Computed values

According to HSEsol, K5CuO2Se (#123) has a calculated E_g^dir of 2.66 eV, a calculated energy gap including spin-orbit interaction of 2.58 eV, a mass per unit volume of 2.58 g/cm3 and an energy above the convex hull of competing phases of -20 meV atom⁻¹.

According to DFT (r2SCAN), HfH2S (#59) has a volume per atom of 10.7 Å^3/atom.